| Crystal | Case | Functional | Remark | Result |
|---|---|---|---|---|
| amorphous Ga-Zn oxide (Ga:Zn = 1:1) | O atom (bonded to 1 Ga and 2 Zn at 1.82 to 1.93 Å), defect-free, quenched sample 6 | HSE06 on r2SCAN geometries | such values missed their lab check; a learned potential made the glass | ¹⁷O quadrupolar coupling constant C_Q 5.16 MHz |
| amorphous mixed oxide of indium, gallium and zinc in the atomic proportions 1:4:1 | O atom (bonded to 2 Ga and 1 Zn at 1.84 to 1.97 Å), no defects, quench #8 | r²SCAN | such values missed their lab check; a learned potential made the glass; the sign means little, as η is near 1 | ¹⁷O quadrupolar coupling constant C_Q -4.77 MHz; asymmetry η_Q of the quadrupole coupling tensor 0.99 |